Calculated properties

RbTlGe2Te3 [P213] | r2SCANh | formation energy: -0.35 eV per atom
AuTaSe [C2/m] | r2SCAN+rVV10 | formation energy: -0.45 eV per atom